First-principles data

formula	space group	system	theory	result	experiment
RaMgPH	P3m1	-1% biaxial strain in the (0001) plane	HSE	calculated band gap 2.71 eV	-
B2 GaCo	-	-1% strain applied along the [001] axis	HSE	lowest optical phonon at the zone centre (negative if imaginary) 241.9 cm⁻¹	-
Ni2AuSr2	Immm	-	PET-OMat-S (machine-learned potential)	shear modulus (Hill average) 23.32 GPa; Young's modulus (Hill average) 61.43 GPa; Poisson's ratio (Hill average) 0.317; longitudinal speed of sound in a polycrystal 3.438 km/s; transverse speed of sound in a polycrystal 1.779 km/s; elastic Debye temperature 211.4 K	-
infinite-layer CuCaO2	-	-	HSE	calculated band gap 0.00 eV	band gap 1.5 eV